First-principles data

| crystal | space group | system | method | DOS within ~0.4 eV of E_F [states/eV per atom] |
|---|---|---|---|---|
| PdPtSi₂ | P2₁/m | neutral Pd vacancy, supercell size: 32 atoms | r2SCAN | 0.243 |
| V₃Zr₃C | Fd-3m | Bi on the vanadium site (site 2 of 2), 1 out of 12 | WC | 1.215 |